First-principles data

| formula | symmetry | case | method | mean outward shift of the defect site's first shell of neighbours [Å] | largest shift of a host atom [Å] |
|---|---|---|---|---|---|
| HfZrSe4 | R-3m, no. 166 | neutral vacancy on the zirconium sublattice, 24 atoms/cell | DFT (r2SCAN) | 0.067 | 1.535 |
| wurtzite GaP | P63mc, no. 186 | neutral vacancy on the phosphorus sublattice, 36 atoms/cell | DFT (PBEsol) | -0.179 | 0.336 |
| YB4 | P4/mbm | neutral B vacancy (site 1 of 3), 40-atom cell | DFT (r2SCAN) | 0.036 | 0.262 |
| Sr2FeCoO6 | Fm-3m, no. 225 | neutral cobalt-on-iron antisite defect, 40 atoms/cell | DFT-LDA | 0.014 | 0.014 |
| Co4GeSi3 | R3, no. 146 | neutral vacancy on the silicon sublattice, 32 atoms/cell | DFT (r2SCAN) | -0.015 | 0.115 |
| PtTe | R-3m, no. 166 | neutral tellurium-on-platinum antisite defect, 28 atoms/cell | DFT (PBEsol) | 0.211 | 0.365 |
| GaAl2P2As | P1 | neutral Ga-on-Al antisite (site 2 of 4), 24-atom cell | DFT (PBE) | 0.006 | 0.009 |
| Li3As | P6/mmm, no. 191 | neutral vacancy on the lithium sublattice (2-fold site), 32 atoms/cell | DFT (PBE) | -0.044 | 0.044 |
| spinel Sn3N4 | Fd-3m, no. 227 | neutral vacancy on the tin sublattice (4-fold site), 28 atoms/cell | DFT (PBE) | 0.148 | 0.148 |
| Zn4S3Se | P3m1, no. 156 | neutral vacancy on the zinc sublattice (site 2 of 4), 32 atoms/cell | DFT (PBE) | -0.068 | 0.213 |
| HfTiN | Cmmm, no. 65 | neutral vacancy on the nitrogen sublattice (next to 2 Hf and 4 Ti), 24 atoms/cell | DFT (PBEsol) | 0.043 | 0.090 |
| Ag3Cu3AlSn | Pm, no. 6 | neutral vacancy on the aluminum sublattice, 32 atoms/cell | DFT (r2SCAN) | 0.015 | 0.173 |